PBEsol gives Si₃GeSn₂ (space group Imm2) (+1.5% uniaxial strain along [010]) a lattice constant a of 4.065 Å, a lattice constant b of 4.201 Å, a lattice constant c of 17.54 Å, a density of 4.372 g/cm³, a mean distance to the nearest neighbour of 2.473 Å and a shortest distance from Si to its first shell of neighbours of 2.402 Å.